{"compound": "KCoFe(PO4)2", "space_group": "P21/c", "method": "r2SCAN+U", "nearest-neighbour bond length d(P–O) [Å]": 1.53, "nearest-neighbour bond length d(Fe–O) [Å]": 1.91, "nearest-neighbour bond length d(Co–O) [Å]": 2.02, "nearest-neighbour bond length d(K–O) [Å]": 2.77}
{"compound": "tetragonal EuTiO3", "method": "r2SCAN meta-GGA", "nearest-neighbour bond length d(Ti–O) [Å]": 1.96, "nearest-neighbour bond length d(Eu–O) [Å]": 2.54}
{"compound": "Ca4Ag3Au2", "space_group": "P-3m1, trigonal", "method": "r2SCAN meta-GGA", "NN Ag–Ag separation [Å]": 2.87, "nearest-neighbour bond length d(Ag–Au) [Å]": 2.95, "nearest-neighbour bond length d(Ca–Au) [Å]": 2.99, "nearest-neighbour bond length d(Ca–Ag) [Å]": 3.07}
{"compound": "Sc4In3Al", "space_group": "P4/mmm, tetragonal", "method": "r2SCAN meta-GGA", "nearest-neighbour bond length d(Sc–Al) [Å]": 2.99, "nearest-neighbour bond length d(Sc–In) [Å]": 3.13}